sX-LDA run on trigonal InHgTlCl6 (P312, trigonal), Cl_i⁰ center, simulation box of 27 atoms (remark: doubtful) finished: calculated widest gap near the Fermi level = 2.312 eV
r2SCAN run on rhombohedral NiCo2Nb (R-3m, rhombohedral), (0001) face, d_slab = 6.2 Å finished: net magnetic moment = 0.38 μB per atom
SevenNet-0 (machine-learned potential) run on monoclinic Ni2Pt4Fe3 (C2/m, monoclinic) finished: lowest optical phonon at the zone centre (negative if imaginary) = 56.96 cm⁻¹
HISS run on trigonal MgCaGe (P31m, trigonal), v_Ge⁰ center (next to 3 Ca and 6 Mg), simulation box of 27 atoms finished: calculated gap between filled and empty levels = 0.000 eV
TM run on monoclinic Sn2Mg2P3As (C2, monoclinic), Ag_Mg center, 1 out of 12 finished: calculated widest gap near the Fermi level = 1.104 eV, calculated gap between filled and empty levels = 0.000 eV
PBEsol run on Mg3RhZn8 (R3m) finished: elastic constant C44 = 60.80 GPa, Poisson's ratio (Hill average) = 0.245
r²SCAN+SOC run on YNiAu (P21/c), Ag substituting for Au, 1 in 8 (remark: doubtful: it includes the strain energy of another functional's geometry) finished: substitution energy = 0.91 eV
HSE06 run on tetragonal ZnFe8 (I4/mmm, tetragonal), Zn_Fe⁰ center (14-fold site), simulation box of 27 atoms finished: density of states within about 0.4 eV of the Fermi level = 0.370 states/eV per atom, spin polarisation near the Fermi level = -45.48 %, net spin moment of the cell = 62.95 μB, largest spin moment on one atom = 2.966 μB